Simulation summary

formula & symmetry & case & theory & remark & result & observed \\
\hline
monoclinic Ba6NO3F2 & C2/m, No. 12 & La(Ba) defect (site 2 of 2), 1 in every 18 substituted & GGA-PBEsol & - & average DOS within approximately ±0.4 eV of the Fermi level 0.227 states/eV per atom & - \\
monoclinic ordered Hf0.5Ti0.5Se1.5Te0.5 & Pm, No. 6 & Va(Hf) (q = 0) defect, 24 atoms/cell & optB88-vdW & doubtful: the cell, or its vacuum, may be too small for this result & average DOS within approximately ±0.4 eV of the Fermi level 0.354 states/eV per atom & - \\
monoclinic PtVSSe3 & Cm, No. 8 & two-dimensional (2D) nanosheet, 2L & HSE06+D3(BJ) & - & net magnetic moment μ 0.17 Bohr magnetons per atom & - \\
hexagonal Mo3ZrHf2N6 & P-62m, No. 189 & (10-10) slab, 4.4 Å thick film & HSE & - & computed energy band gap 0.00 eV & - \\
AlIn4P3Sb2 & Imm2 & - & r²SCAN & - & D_calc 4.910 g/cm3; average nearest-neighbour interatomic distance 2.545 angstrom; unit-cell parameter a 4.278 angstrom; lattice parameter b 21.66 angstrom; c-axis lattice parameter 6.006 angstrom; avg. distance from In to its 4 NNs 2.685 angstrom & - \\
orthorhombic WRuO5 & Pmma, No. 51 & (100) slab, 3.8 Å thick film & CHGNet 0.3.0 (machine-learned potential) & - & surface formation energy 0.39 J m-2 & - \\
rhombohedral Al4CuAg2 & R3m, No. 160 & In(Al) defect (next to 3 Ag, 6 Al and 3 Cu), 1 in every 16 substituted & SOGGA & doubtful: it includes the strain energy of another functional's geometry & ΔE_sub 0.50 eV & - \\
Nb (niobium metal) & - & (111)-oriented slab, approximately 11 Å thick & LDA & - & computed energy band gap 0.00 eV & - \\
hexagonal Al3Ga2Sr2Ba & P63/mmc, No. 194 & - & r²SCAN & - & average DOS within approximately ±0.4 eV of the Fermi level 0.377 states/eV per atom & - \\
zinc-blende beryllium telluride & - & Cl(Te) defect, 1 in every 27 substituted & TASK & - & computed largest gap near E_F 2.927 eV; computed E_LUMO − E_HOMO 0.000 eV & undoped BeTe (zinc blende, F-43m): band gap = 2.8 eV (300 K, indirect, optical reflection) \\
rhombohedral Cu7Ag3 & R-3m, No. 166 & - & r²SCAN & - & unit-cell parameter a 2.694 angstrom; c-axis lattice parameter 63.88 angstrom & - \\
hexagonal Cu2Au7 & P-62m, No. 189 & Va(Cu) (q = 0) defect, 27 atoms/cell & GGA-PBEsol & doubtful & average DOS within approximately ±0.4 eV of the Fermi level 0.328 states/eV per atom & - \\
monoclinic ordered HfSe1.25Te0.75 & Pm, No. 6 & H(i) (q = 0) defect, 24-atom simulation cell, with respect to the elemental phases & r²SCAN+D3(BJ)+SOC & doubtful: it includes the strain energy of another functional's geometry & E_f 1.04 eV & - \\
Zr5Ga3 & - & (101) film, about 7 Å thick, with In for the outermost Ga & GGA-PBEsol & - & average DOS within approximately ±0.2 eV of the Fermi level 1.201 states/eV per atom & - \\
tetragonal Nb5Ba2O9 & P4/mmm, No. 123 & Pb(Nb) defect (5-fold site), 1 in every 10 substituted & GGA-PBEsol & - & average DOS within approximately ±0.4 eV of the Fermi level 0.217 states/eV per atom & - \\
orthorhombic CaSr2NAs & Imma, No. 74 & Bi(As) defect, 1 in every 8 substituted & optPBE-vdW & doubtful: it includes the strain energy of another functional's geometry & ΔE_sub 0.38 eV & - \\
monoclinic AgCsS3 & C2/c, No. 15 & (001) slab, 10.3 Å thick film & r²SCAN+D3(BJ) & - & surface formation energy 0.26 J m-2 & - \\
Mg3Y3PtCuAl & P3 & neutral Y interstitial, 27-atom cell, from the pure elements & HSE & doubtful: it includes the strain energy of another functional's geometry & E_f 3.09 eV & - \\
InGaSe3 & C2/m & neutral Se vacancy (2-fold site), 30-atom cell & RS-DDH & - & computed largest gap near E_F 1.174 eV; computed E_LUMO − E_HOMO 1.174 eV & - \\
beta-indium monoselenide & P63/mmc, No. 194 & Cd(In) defect, 1 in every 16 substituted & r²SCAN+D3(BJ) & doubtful & ΔE_sub 0.90 eV & - \\
rhombohedral RhSrF6 & R-3m, No. 166 & (11-20) slab, 7.2 Å thick film & CHGNet 0.3.0 (machine-learned potential) & - & surface formation energy 0.05 J m-2 & - \\
Ga2Si2O7 & P21/c & - & r²SCAN & - & CBM effective mass 0.40 m_e & - \\
tetragonal Rb (rubidium) & I4/mmm, No. 139 & - & WC & doubtful: it relaxed to a cell whose proportions differ from the given one's by over 8% & average DOS within approximately ±0.2 eV of the Fermi level 0.771 states/eV per atom; average v_F 7.936 10⁵ m/s & - \\
Al7P3As4 & R3m & - & HSE12s & - & computed largest gap near E_F 2.010 eV; computed E_LUMO − E_HOMO 2.010 eV & - \\